K2B2Se3O10 [Pnma, #62] | r2SCAN shifted to the HSE06 gap | long-wavelength limit of the optical refractive index n∞ 1.67 | ion-clamped dielectric constant 2.80 | 589 nm refractive index 1.70 | static electronic birefringence 0.054 | birefringence Δn at 589 nm 0.060 | Vd 42
Zr6CoPd [I4/mmm, #139] | r2SCAN | E_f -0.21 eV per atom